Computed values

* amorphous InGaZnO$_{4}$ (a-InGaZnO$_{4}$), O atom (neighbours Ga at 1.92 Å (which has 4 O), Zn at 2.08 Å (4 O), Zn at 2.08 Å (4 O), In at 2.18 Å (5 O)), quenched sample no. 4, free of defects, convolved with a 1 eV broadening function, energies calibrated on the observed peak of ZnO: r²SCAN with a full core hole (remark: such values missed their lab check; a learned potential made the glass) X-ray absorption onset E$_{onset}$ at the O K edge (0.25 Mb criterion) 532.25 eV, centre of gravity of the oxygen K-edge X-ray absorption spectrum over 528–548 eV 538.46 eV, O K-edge NEXAFS peak position (1st of 4) 535.3 eV, O K-edge XAS peak position (peak 2 of 4) 536.8 eV, O K-edge XANES peak position (peak 3 of 4) 542.3 eV, energy position of peak 4 of 4 in the O K-edge X-ray absorption near-edge structure 545.1 eV